Crystal; Symmetry; System; experiment; Functional; Result
triclinic SrCuSb2O5; P-1; -; -; DFT (r2SCAN); "mass density 5.60 g/cm³; energy above the lowest-energy combination of other phases 82 meV/atom; cohesion energy 4.52 eV/atom; DOS at EF 0.02 per eV per atom"
tetragonal Zn (zinc); I4/mmm; -; Zn (hcp, P63/mmc): density 7133 kg/m³ (298 K), cohesive energy 1.35 eV per atom (0 K); DFT (r2SCAN); "mass density 7.41 g/cm³; cohesion energy 1.44 eV/atom; DOS at EF 0.239 per eV per atom"
orthorhombic Sr3CrF8; Immm; -; -; r²SCAN+U; mass density 4.29 g/cm³
SrNb2O5; P21; -; -; r²SCAN+rVV10; "mass density 5.53 g/cm³; energy above the lowest-energy combination of other phases 18 meV/atom; cohesion energy 6.77 eV/atom; DOS at EF 0.09 per eV per atom"
orthorhombic ordered Ge0.4Si0.6Se; Immm; -; -; r²SCAN+rVV10; "mass density 4.30 g/cm³; energy above the lowest-energy combination of other phases 278 meV/atom; cohesion energy 3.71 eV/atom; DOS at EF 0.12 per eV per atom"
In2HfGeTe6; P-62m; -; -; r²SCAN+rVV10; "mass density 6.22 g/cm³; energy above the lowest-energy combination of other phases 278 meV/atom; cohesion energy 3.35 eV/atom; DOS at EF 0.40 per eV per atom"
Zn2BeO3; Cc; -; -; DFT (r2SCAN); mass density 5.27 g/cm³
γ-manganese(III) oxyhydroxide; P21/c; -; density 4.3 g/cm³ (monoclinic, 298 K); r²SCAN+U; "mass density 4.28 g/cm³; energy above the lowest-energy combination of other phases -18 meV/atom"
tetragonal Sc4MoN4; I4/mmm; -; -; DFT (r2SCAN); "mass density 5.03 g/cm³; energy above the lowest-energy combination of other phases 184 meV/atom; cohesion energy 6.30 eV/atom; DOS at EF 0.16 per eV per atom"
tetragonal TbMn2Al2C; P4/mmm; -; -; DFT (r2SCAN); "mass density 6.08 g/cm³; DOS at EF 0.354 per eV per atom"
monoclinic YBiO4; P2/c; -; -; DFT (r2SCAN); "mass density 7.61 g/cm³; energy above the lowest-energy combination of other phases -7 meV/atom; cohesion energy 5.14 eV/atom"
trigonal PtSi2As4; P-3; -; -; r²SCAN+rVV10; "mass density 6.17 g/cm³; energy above the lowest-energy combination of other phases 21 meV/atom; cohesion energy 4.30 eV/atom"
trigonal PtSeO5; P3; -; -; r²SCAN+rVV10; "mass density 6.34 g/cm³; energy above the lowest-energy combination of other phases 75 meV/atom; cohesion energy 3.86 eV/atom"
monoclinic Zn2MnSnO6; C2; -; -; r²SCAN+U+rVV10; "mass density 5.93 g/cm³; energy above the lowest-energy combination of other phases 61 meV/atom"
monoclinic SrHf2CoP4; C2/m; -; -; DFT (r2SCAN); "mass density 6.99 g/cm³; energy above the lowest-energy combination of other phases 142 meV/atom; cohesion energy 5.15 eV/atom; DOS at EF 0.41 per eV per atom"
orthorhombic YCoHfN3; Pnma; -; -; DFT (r2SCAN); "mass density 8.97 g/cm³; energy above the lowest-energy combination of other phases 37 meV/atom; cohesion energy 6.29 eV/atom; DOS at EF 0.16 per eV per atom"
Zn3SnO5; Pmn21; -; -; r²SCAN+rVV10; "mass density 6.19 g/cm³; energy above the lowest-energy combination of other phases 13 meV/atom; cohesion energy 4.28 eV/atom"
triclinic GaSb3O6; P-1; -; -; DFT (r2SCAN); "mass density 5.30 g/cm³; energy above the lowest-energy combination of other phases 12 meV/atom; cohesion energy 4.32 eV/atom"
tetragonal HfPdAuAl; P42/mmc; nonmagnetic calculation; -; DFT (r2SCAN); "mass density 12.42 g/cm³; cohesion energy 5.05 eV/atom; DOS at EF 0.447 per eV per atom"
orthorhombic Rh2SbTe6; Pca21; nonmagnetic calculation; -; r²SCAN+rVV10; "mass density 7.50 g/cm³; cohesion energy 3.54 eV/atom; DOS at EF 0.111 per eV per atom"
orthorhombic Re2Ru3Os3Ir4; Amm2; -; -; DFT (r2SCAN); "mass density 19.92 g/cm³; energy above the lowest-energy combination of other phases 10 meV/atom; cohesion energy 7.37 eV/atom; DOS at EF 0.70 per eV per atom"
monoclinic Ba2Ti2Te5; P2/c; -; -; DFT (r2SCAN); "mass density 5.35 g/cm³; energy above the lowest-energy combination of other phases 60 meV/atom; cohesion energy 4.11 eV/atom; DOS at EF 0.25 per eV per atom"
La2V5Sb3; R3m; -; -; r²SCAN+rVV10; "mass density 6.70 g/cm³; cohesion energy 4.83 eV/atom; DOS at EF 0.432 per eV per atom"
orthorhombic VNiSi; Pnma; -; -; DFT (r2SCAN); "mass density 6.26 g/cm³; energy above the lowest-energy combination of other phases -51 meV/atom; cohesion energy 5.28 eV/atom; DOS at EF 0.24 per eV per atom"